Simulation summary

Calculations on boron incorporated on the gallium sublattice (site 5 of 5) in Ga7AlP6As2 (Cmm2) (14.3% B) with evGW@r2SCAN yield a calculated largest spacing between adjacent energy levels near the Fermi level of 1.667 eV and a calculated highest occupied to lowest unoccupied eigenvalue gap of 1.667 eV. With PBEsol, we obtain for a (010) slab of potassium bromide (KBr2) (C2/m) (7.4 Å film) an EA of 3.76 eV. Calculations on Ti3Pt2NiGe3 (Imm2) with r2SCAN yield a hole effective mass (harmonic mean over directions) of 0.753 mₑ. Calculations on the (110) surface of Heusler MnFe2Al (Fm-3m) (6.0 Å film) with r2SCAN+rVV10 (remark: not the ground state; doubtful) yield an E_vac − EF of 4.79 eV. With HSE06, we obtain for an intermetallic Mg2ZrIr3(010) slab (Cmmm) (6.7 Å film) (remark: doubtful) an average DOS within approximately ±0.2 eV of the Fermi level of 0.442 states/eV per atom. Calculations on Y8GeAs4S3 (R-3m) with LDA yield an average DOS within approximately ±0.4 eV of the Fermi level of 0.242 states/eV per atom. With r2SCAN, we obtain for the (110) surface of TiMo2 (I4/mmm) (6.6 Å film) an E_vac − EF of 4.64 eV. Calculations on an intermetallic FeBi2(101) slab (I4/mcm) (6.5 Å film) with HSE06 (remark: doubtful) yield an E_vac − EF of 4.18 eV. Calculations on SrZn2In (R3m) with PET-OMat-S (machine-learned potential) yield an elastic tensor component C44 of 19.99 GPa, a polycrystalline Poisson's ratio ν (Hill average) of 0.276, a longitudinal sound speed in the polycrystalline material of 3.485 km/s, an aggregate shear-wave velocity VS of 1.939 km/s and a Debye characteristic temperature from elastic data of 217.3 K. Calculations on intermetallic Pt8ZnCd5Al2 (Amm2) with HSE06 yield a calculated energy gap of 0.00 eV. With SCAN+rVV10, we obtain for arsenic incorporated on the phosphorus sublattice in Ga2PSb (I-42d) (1 in 10) (remark: doubtful: it includes the strain energy of another functional's geometry) a ΔE_sub of 0.11 eV. Calculations on a (10-10) slab of scandium iridium arsenide (Sc6IrAs2) (P-62m) (6.3 Å film) with r2SCAN+D3(BJ)-ATM+SOC yield an average DOS within approximately ±0.2 eV of the Fermi level of 0.939 states/eV per atom. With PBEsol, we obtain for zirconium copper arsenide (Zr4CuAs) (P4/mcc) (remark: without LO-TO splitting) a highest optical phonon frequency at Γ of 252 cm⁻¹. With r2SCAN, we obtain for the (100) surface of Hf3P (I-4) (10.6 Å film) a mean nearest-neighbour distance of 2.654 angstrom, an extent of the slab's atomic coordinates along the surface normal of 9.747 angstrom and a minimum interatomic distance of 2.549 angstrom. With PBEsol, we obtain for the (110) surface of TiPtAu (I4mm) (9.4 Å film) an average DOS within approximately ±0.2 eV of the Fermi level of 0.552 states/eV per atom. With MS-B86bl, we obtain for Cl substituting for Se (site 1 of 2) in Nb2MoSe2Te4 (P3m1) (1 in 8) (remark: doubtful: it includes the strain energy of another functional's geometry) a ΔE_sub of 0.81 eV.